Simulation summary

[PBEsol] Ga3AsP2O12 in C2, +1.6% biaxial strain in the (001) plane, other dimensions held (remark: doubtful): m_h* (harmonic average over directions) = 3.803 m_0
[PBEsol] RuIn3 in P42/mnm (remark: doubtful: the gap is so narrow that the bands may be inverted): m_h* (harmonic average over directions) = 0.281 m_0
[optB88-vdW] HfZrCl8 in P-1, -3.6% biaxial strain in the (100) plane (remark: doubtful): m_h* (harmonic average over directions) = 1.574 m_0
[PBEsol+D3(BJ)] ordered Ge1.5Si1.5N4 in C2, -1% uniaxial strain along [100] (remark: doubtful): m_h* (harmonic average over directions) = 1.361 m_0
[PBE+D3(BJ)] Bi2Se3 (dibismuth triselenide) in Pnma, +1% biaxial strain in the (100) plane (remark: doubtful): m_h* (harmonic average over directions) = 0.377 m_0 [measured: unstrained Bi2Se3 (R-3m): hole mass = 0.25 m_e (density-of-states, from transport)]
[LDA] Cs2PbZnBr6 in Pmm2: m_h* (harmonic average over directions) = 0.239 m_0
[PBE] Ba3B2As4 in P212121, +2% biaxial strain in the (010) plane: m_h* (harmonic average over directions) = 2.101 m_0
[PBEsol] HfSnO4 in P-4m2, on the lattice of HfTiO4: m_h* (harmonic average over directions) = 1.335 m_0
[AM05] AlSc3O6 in R3, -1.5% uniaxial strain along [0001]: m_h* (harmonic average over directions) = 1.242 m_0
[PBE] ordered Hf0.4Zr0.6O2 in R-3m, at 7.5 GPa: m_h* (harmonic average over directions) = 0.724 m_0
[r²SCAN] CaH2O2, free-standing 2D crystal, on the lattice of CdH2O2: m_h* (harmonic average over directions) = 1.317 m_0
[PBE] Ba3ZrSn2O9 in P-3m1 (remark: doubtful): m_h* (harmonic average over directions) = 1.097 m_0
[GLLB-SC] RbScHf2O6 in Amm2, at 7.5 GPa: m_h* (harmonic average over directions) = 1.933 m_0
[r²SCAN] TaVO5 in P21/m, at 3 GPa: m_h* (harmonic average over directions) = 2.311 m_0
[PBE] chalcopyrite copper aluminium disulphide in I-42d, +2% uniaxial strain along [100]: m_h* (harmonic average over directions) = 0.730 m_0, elastic strain energy = 1.388 meV atom⁻¹, axial stress under uniaxial loading (tensile positive) = 1.248 GPa [measured: unstrained CuAlS2 (I-42d): hole mass = 1.1 m_e (single crystal, heavy holes, topmost valence band V1, from exciton translation mass 1.0-1.3, exciton reflectivity analysis)]
[LDA] SiO2 in P6222, at 5 GPa (remark: doubtful): m_h* (harmonic average over directions) = 2.187 m_0
[PBEsol] Mg2HfSnO6 in P4/mmm (remark: doubtful): m_h* (harmonic average over directions) = 1.763 m_0
[MS2] 1T-SnSSe, -1.5% biaxial strain in the (0001) plane (remark: doubtful): m_h* (harmonic average over directions) = 0.472 m_0
[LDA] YGaN2 in P3m1 (remark: doubtful): m_h* (harmonic average over directions) = 1.660 m_0
[PBE] open-framework Si (Si24) in Cmcm, at 4 GPa: m_h* (harmonic average over directions) = 0.300 m_0 [measured: Si (Fd-3m) at ambient pressure: hole mass = 0.49 m_e (300 K)]
[PBEsol+U] HfZr2TiSe8 in P-4m2 (remark: doubtful): m_h* (harmonic average over directions) = 0.266 m_0
[PBE] Pb7S4Se3 in R3m (remark: doubtful): m_h* (harmonic average over directions) = 0.142 m_0
[PBE] CsBiNb2O7 in P4/mmm: m_h* (harmonic average over directions) = 1.131 m_0
[PBEsol] K5AgS3 in P-62m (remark: doubtful): m_h* (harmonic average over directions) = 4.115 m_0
[r²SCAN] ordered W0.75Mo0.25O3 in Cm, -1.2% uniaxial strain along [100] (remark: doubtful): m_h* (harmonic average over directions) = 1.647 m_0
[LAK] ordered Si0.5Ge2.5N4 in I-4, +1.5% biaxial strain in the (001) plane (remark: doubtful): m_h* (harmonic average over directions) = 1.551 m_0
[PBE] AgAl5Se8 in F-43m, -4.5% biaxial strain in the (001) plane (remark: doubtful): m_h* (harmonic average over directions) = 0.662 m_0
[SCAN] Cs2PdF6 in Fm-3m: m_h* (harmonic average over directions) = 5.180 m_0
[LDA] CdZnSSe in P3m1: m_h* (harmonic average over directions) = 0.254 m_0
[r²SCAN] Cs2KInI6 in Fm-3m, -1.2% biaxial strain in the (001) plane (remark: doubtful): m_h* (harmonic average over directions) = 1.166 m_0
[r²SCAN] In3GaSe3S in P3m1, +1% biaxial strain in the (0001) plane: m_h* (harmonic average over directions) = 0.201 m_0
[PBE+D3(BJ)] WSSe in P-3m1, +2% uniaxial strain along [11-20], other dimensions held: m_h* (harmonic average over directions) = 0.710 m_0, elastic strain energy = 4.833 meV atom⁻¹, axial stress under uniaxial loading (tensile positive) = 4.162 GPa